{"compound": "polar Pca2₁ HfO2 with cation-site fractions of 12.5% Al and 12.5% Ta", "system": "zero stress, single Hf24Al4Ta4O64 SQS, homogeneous polarization switching via the tetragonal phase", "method": "HSE06 on r2SCAN+rVV10 geometries", "remark": "not checked against measurements; the tetragonal structure is no minimum here, so the path may pass by others", "barrier height for polarization switching [meV per formula unit]": 32.8}
{"compound": "gas-phase dissociative electron attachment e⁻ + InMe2(OPh) → InMe(OPh) + CH3⁻", "method": "ωB97M-V//ωB97X-D3(BJ)", "remark": "not checked against measurements", "0 K thermochemical limit for the reaction [eV]": 2.68}
{"compound": "RuTi", "space_group": "Pm-3m", "system": "W migration by the vacancy mechanism, on Ti's site, paired with a vacancy of Ti", "method": "DFT (r2SCAN)", "remark": "not checked against measurements; activation energies built on it missed their lab check", "migration energy for three-dimensional diffusion [eV]": 3.84, "energy of the highest solute–vacancy exchange transition state above the lowest-energy solute–vacancy pair [eV]": 3.84}
{"compound": "In-Zn-O in the amorphous phase (In:Zn at. ratio 5:1)", "system": "O atom (bonded to 3 In and 1 Zn at 2.13 to 2.16 Å), defect-free, melt-quenched sample 2", "method": "HSE06 on r2SCAN geometries", "remark": "such values missed their lab check; a learned potential made the glass", "¹⁷O quadrupolar coupling constant C_Q [MHz]": 2.67}
{"compound": "gas-phase DI channel e⁻ + SiFClBr → 2e⁻ + SiFBr⁺ + Cl", "method": "ωB97M-V//ωB97X-D3(BJ)", "remark": "not checked against measurements", "0 K thermochemical limit for the reaction [eV]": 12.52}
{"compound": "bare W(110)", "system": "reaction Mo(CO)6 → Mo(CO)5* + CO* at a full inhibitor layer of trimethylamine (bound by NMe3 → C3H8N* + ½ H2; 3.4 per nm²), less one molecule per cell,, 1.48 nm² cell", "method": "r2SCAN+rVV10", "remark": "not checked against measurements; the inhibitors move aside, over an unknown barrier", "reaction energy with the products still adsorbed, referenced to the separated reactants [eV]": -4.43}
{"compound": "interstitial H near the interface of amorphous HfO2 on amorphous InGa3Zn2O8", "system": "1.1 Å into the amorphous InGa3Zn2O8 from interface 1, bonded to 1 O at charge +1, bonded to 2 Zn at charge -1", "method": "hybrid DFT (HSE06)", "remark": "one site in one model; one charge is only metastable; this method missed its lab check", "+1/-1 trap level above the valence band edge of amorphous InGa3Zn2O8 [eV]": 3.87, "separation between the amorphous InGa3Zn2O8 conduction-band edge and the +1/-1 trap level, EC − Et [eV]": -1.01, "+1/-1 trap level above the valence band edge of amorphous HfO2 [eV]": 3.34, "separation between the amorphous HfO2 conduction-band edge and the +1/-1 trap level, EC − Et [eV]": 2.21}
{"compound": "In-Ga-O in the amorphous phase (In:Ga at. ratio 1:1)", "system": "In atom (bonded to 6 O; 3.39 Å from the defect) at interstitial H (charge -1; as a hydroxyl; nearest metals Ga at 2.4 Å, In at 2.6 Å, Ga at 2.9 Å, Ga at 3.0 Å and Ga at 3.1 Å)", "method": "DFT (r2SCAN)", "remark": "not checked against measurements; a learned potential made the glass; metals trap two of the electrons, and in HSE06 such forms are almost never as stable as charge +1; includes a lasting rearrangement of the glass; without the cell's charged background, about 0.2 eV higher per unit of positive charge; with the core hole its sign may differ", "In 1s binding energy shift in the initial-state approximation, relative to the In mean in the pristine film [eV]": -0.31, "initial-state contribution to the In 1s binding energy shift, referenced to the same atom with no defect present [eV]": -0.03}
{"compound": "NiSi", "space_group": "Pnma", "system": "randomly distributed Si vacancies, Si-site fraction 12%, overall site fraction 6.2/100", "method": "DFT (PBEsol)", "remark": "many defects may have changed form on relaxing; a cell changed shape, which a film might not allow", "typical nearest-neighbor distance d(Si–Si) [Å]": 2.56, "typical nearest-neighbor distance from Si to Ni [Å]": 2.25, "typical nearest-neighbor distance d(Ni–Ni) [Å]": 2.61}
{"compound": "aqueous cleavage of the Si-O bond of SiF3-OPO(OH)2 (a cluster model of phosphosilicate glass) by F⁻", "system": "3 extra explicit H2O, [etchant] = 1 M, associative pathway", "method": "LC-ωPBE-D3(BJ)/SMD//B3LYP-D4", "remark": "this method missed its lab check", "Gibbs free energy of the reactant complex relative to the separated reactants at 25 °C [kJ mol⁻¹]": -25.0, "ΔG(INT1, adduct) at 25 °C relative to separated reactants [kJ mol⁻¹]": -47.9, "ΔG of TS2 vs. separated reactants (H transfer, 25 °C) [kJ mol⁻¹]": -34.8, "Gibbs free energy change from the separated reactants to the second intermediate, an adduct, at 25 °C [kJ mol⁻¹]": -54.6, "ΔG(25 °C) for separated reactants → TS3 (H transfer accompanying Si–F formation) [kJ mol⁻¹]": -37.7, "Gibbs free energy of the third intermediate (adduct) relative to the separated reactants at 25 °C [kJ mol⁻¹]": -68.0}
{"compound": "Ir(CH2CHCH2)3* dissociation to Ir(CH2CHCH2)2(CH2CHCH)* + H* on Si-terminated IrSi(011) (cell axes ordered b < a < c)", "method": "r2SCAN+rVV10//rev-vdW-DF2", "remark": "this method puts whole depositions too far uphill", "reaction energy at infinite separation of the adsorbed species [eV]": -1.40}
{"compound": "layer of adsorbed NH on Si-terminated hexagonal MoSi2(10-11)", "system": "slab area 1.07 × 10⁻¹⁴ cm² per cell", "method": "rev-vdW-DF2", "remark": "not checked against measurements; the surface itself rearranges", "mean formation energy per adsorbate at 13.1 per nm², against NH3(g) and H2(g) [eV]": -0.46, "mean formation energy per adsorbate at 15.9 per nm², against NH3(g) and H2(g) [eV]": -0.38}
{"compound": "V adatom on free-standing 1L 1H-MoS2 with a MoS6 nanopore (one Mo and all six S bonded to it absent)", "system": "adsorption site, 74-atom periodic sheet", "method": "HSE06+rVV10 on r2SCAN+rVV10 geometries", "HOMO energy referenced to vacuum at the atom-bearing face [eV]": -6.14, "lowest unoccupied level relative to vacuum on the atom side [eV]": -5.40}
{"compound": "polar orthorhombic (Pca21) HfO2 with Si on 6.25% of the cation sites", "system": "(001) film at +1% biaxial strain, one quasi-random Hf30Si2O64 cell, single domain, axis 1 the long one and 3 along the polarization as counted from fluorite", "method": "r2SCAN+rVV10", "remark": "not checked against measurements; the polar phase is strongly distorted", "elastic tensor component C44 [GPa]": 83, "elastic tensor component C55 [GPa]": 42, "elastic tensor component C66 [GPa]": 85}
{"compound": "perovskite AgTaO3", "system": "stress-free, space group R-3c, pseudocubic axes a ≤ b ≤ c, single domain at 0 K and fixed strain", "method": "r2SCAN+rVV10 with PBEsol's Born charges and ε∞", "remark": "this method missed its lab check; the soft mode is very sensitive to the pseudopotentials", "a-axis static dielectric constant": 220, "static dielectric constant along b": 220, "static dielectric tensor component εcc": 222}
{"compound": "amorphous In-Ga oxide (In:Ga = 2:1)", "system": "O atom (neighbours Ga at 1.80 Å (which has 4 O), Ga at 1.81 Å (4 O); 1.99 Å from the defect) at an O vacancy (charge 0; the missing O was bonded to 2 In and 1 Ga; nearest metals In at 1.7 Å, In at 1.7 Å, Ga at 2.6 Å, Ga at 3.1 Å and Ga at 3.3 Å)", "method": "HSE06 ΔSCF on r2SCAN geometries", "remark": "not checked against measurements; a learned potential made the glass; it may ionize in a larger cell", "ΔEB(O 1s) with respect to the pristine-film O average [eV]": -0.71}